Formula & Space group & Theory & Result \\
\hline
orthorhombic TiMoCN & Pmm2, no. 25 & r2SCAN+SOC & DOS within ~0.2 eV of E_F 0.628 states/eV per atom; average Fermi velocity 2.524 10⁵ m/s \\
tetragonal MgZr₂Al & P4/mmm, no. 123 & r²SCAN & cell volume per atom 20 A^3/atom \\